Simulation summary

amorphous SiO2 with 2.1 OSiMe3 and 2.1 OH per nm², C atom (in CH2O2; bonded to H and 2 O, and to C of the surface) of reacted HCOOH (turned into C2H5O2 (with CH3 from the slab, on Si)), coverage 0.69 per nm²; PBEsol ΔSCF on r2SCAN+rVV10 geometries (remark: not checked against measurements; one small patch, and a learned potential made the glass; the surface is metastable, as it has a lower form; other products may be lower); C 1s core-electron binding energy shift (ΔCEBE) from C attached to H and 2 O in gaseous HCOOH -3.03 eV